First-principles data

According to PBE0-D3(BJ)//ωB97X-D3(BJ), the prereactive complex in the gas-phase abstraction reaction of Cl atoms with IrH(CO)4 forming Ir(CO)4 and HCl (doublet) (remark: not checked against measurements; strong spin-orbit coupling is left out) has an enthalpy at 298 K relative to the separated reactants of -92.0 kJ/mol.
According to DD-PBE0 on HSE06 geometries, La on Hf's site next to Si on Hf's site in monoclinic HfO2 (P21/c) (charge 0, spin 1/2, about C1 symmetry, nucleus: Hf with 7 O at 2.04 to 2.23 Å, 2.17 Å from the atom with the most spin) (remark: a lower, rearranged state exists; the isotropic part lacks core polarization) has an isotropic ¹⁷⁷Hf hyperfine coupling a of -9.76 MHz and an axial ¹⁷⁷Hf hyperfine coupling b (A∥ = a + 2b) of -0.50 MHz.
At the optB88-vdW//rev-vdW-DF2 level, layer of F adatoms on the (100) surface of Rh (1.16 nm² cell) shows a mean formation energy per adsorbate (17.2 per nm², against F2(g)) of -2.18 eV and a mean formation energy per adsorbate (18.1 per nm², against F2(g)) of -2.05 eV.
According to r2SCAN+rVV10, the antipolar Pbca phase of ZrO2 with Gd substituted on 12.5% of the cation sites and 3.12% of the O sites vacant for charge compensation (clamped to the polar phase's (001) plane at 0% biaxial strain, in its own lowest orientation, one quasi-random Zr28Gd4O62 cell) (remark: not checked against measurements) has a shortest edge of the pseudocubic cell of 5.110 Å, a middle edge of the pseudocubic cell of 5.144 Å and a longest edge of the pseudocubic cell of 5.293 Å.
At the DFT-HSE06 level, a Pd interstitial in fluorite CeO2 (remark: this charge state isn't settled) shows a distance from the Pd atom to its nearest neighbour, O (charge +6) of 1.96 Å and a distance from the Pd atom to its nearest neighbour, O (charge -2) of 2.46 Å.
At the DFT-r2SCAN level, a Zn atom (bonded to 4 O; 3.28 Å from the defect) at an O vacancy holding two H (charge +2; as one H on metal and a hydroxyl; the missing O was bonded to 2 In and 2 Zn; nearest metals Zn at 1.9 Å, Zn at 1.9 Å, In at 2.6 Å, In at 2.9 Å and Zn at 3.3 Å) in amorphous In-Zn mixed oxide with a molar In-to-Zn ratio of 1:5 (remark: not checked against measurements; a learned potential made the glass; without the cell's charged background, about 0.2 eV higher per unit of positive charge; with the core hole its sign may differ) shows an initial-state Zn 1s binding-energy shift (relative to its element's mean in the defect-free film) of -0.14 eV and an initial-state Zn 1s binding-energy shift (relative to the same atom without the defect) of -0.11 eV.
At the DFT-r2SCAN level, an In atom (bonded to 6 O and 1 H; to 6 O without the defect; 2.02 Å from the defect) at an O vacancy with one H 3.2 Å away (charge -1; as H on metal; the missing O was bonded to 1 In and 2 Ga; the metals nearest to the vacant site are In at 1.7 Å, Ga at 1.7 Å, Ga at 2.2 Å, Ga at 2.6 Å and Ga at 3.5 Å) in amorphous In-Ga mixed oxide with a molar In-to-Ga ratio of 1:1 (remark: not checked against measurements; a learned potential made the glass; metals trap two of the electrons, and in HSE06 such forms are almost never as stable as charge +1; includes a lasting rearrangement of the glass; without the cell's charged background, about 0.2 eV higher per unit of positive charge; with the core hole its sign may differ) shows an initial-state In 1s binding-energy shift (relative to its element's mean in the defect-free film) of -0.02 eV and an initial-state In 1s binding-energy shift (relative to the same atom without the defect) of 0.07 eV.
At the B2GP-PLYP-D3(BJ)//ωB97X-D3(BJ) level, the gas-phase ion-pair formation e⁻ + Se(NHMe)(NEtMe) → Se(NHMe)⁻ + NEtMe⁺ (rearranged) + e⁻ (remark: not checked against measurements) shows a thermochemical threshold energy at 0 K of 5.70 eV.
According to HSE06 on r2SCAN geometries, an In atom (with a share of the trapped electrons; neighbours O at 2.12, 2.16, 2.18 and 2.44 Å; nearest metal Ga at 2.70 Å; 1.44 Å from the defect) at an O vacancy with one H 2.9 Å away (charge -1; as H on metal; the missing O was bonded to 2 In, 1 Ga and 1 Zn; the metals nearest to the vacant site are In at 1.4 Å, Ga at 1.7 Å, In at 2.5 Å, Zn at 2.5 Å and In at 3.6 Å) in amorphous In-Ga-Zn oxide (In:Ga:Zn = 3:1:1) (remark: such values missed their lab check, which had only other elements; a learned potential made the glass; metals trap two of the electrons, and in HSE06 such forms are almost never as stable as charge +1) has a quadrupole coupling C_Q of ¹¹⁵In of -226 MHz and a field-gradient asymmetry η of 0.56.
At the LAK with a full core hole on r2SCAN geometries level, an O atom (neighbours In at 2.10 Å (which has 5 O), In at 2.11 Å (5 O), In at 2.14 Å (5 O); 1.68 Å from the defect) at an O vacancy (charge +2; the missing O was bonded to 3 In and 1 Zn; nearest metals In at 2.2 Å, In at 2.3 Å, Zn at 2.7 Å, In at 2.7 Å and In at 3.4 Å) in amorphous In-Zn mixed oxide with a molar In-to-Zn ratio of 5:1 (1 eV broadening, energy scale calibrated to ZnO's measured peak) (remark: not checked against measurements; a learned potential made the glass) shows a peak cross-section of the O K-edge absorption (1st of 3 peaks) of 0.92 Mb, a peak cross-section of the O K-edge absorption (2nd of 3 peaks) of 0.76 Mb and a peak cross-section of the O K-edge absorption (3rd of 3 peaks) of 0.41 Mb.
According to DFT-HSE06, Cd on Al's site in ScAl7N8 (Cm) (an ordered alloy, on the 2a site with 4 N neighbours at a mean 1.91 Å) (remark: this charge state isn't settled) has a distance from the Cd atom to its nearest neighbour, N (charge +1) of 2.14 Å and a displacement of the Cd atom from the lattice site (charge +1) of 0.15 Å.
At the r2SCAN+rVV10 on rescaled r2SCAN geometries level, B hopping between interstitial positions in Mo2C (Pbcn) (remark: not checked against measurements) shows a migration barrier for diffusion in three dimensions (without zero-point energy) of 2.84 eV and a migration barrier for diffusion in three dimensions (with zero-point energy from r2SCAN) of 2.83 eV.